Task: estimate the HSE06 hybrid DFT result for lanthanum incorporated on the hafnium sublattice next to fluorine incorporated on the oxygen sublattice in polar orthorhombic HfO2 in Pca2_1, no. 29 (charge +1, spin 1/2, on the O site with 3 Hf at a mean 2.10 Å, about C1 symmetry, nucleus: F with 2 Hf at 2.11 to 2.18 Å and 1 La at 2.46 Å, part of the defect, 3.41 Å from the atom with the most spin) (remark: a lower, rearranged state exists; the electron may be partly the host's own; in a test radical the isotropic part was over 25% off the all-electron value).
Answer: principal ¹⁹F hyperfine value (smallest in size) -0.55 MHz, principal ¹⁹F hyperfine value (middle in size) -1.38 MHz, principal ¹⁹F hyperfine value (largest in size) 3.03 MHz and core-polarization part of the isotropic ¹⁹F hyperfine coupling -0.12 MHz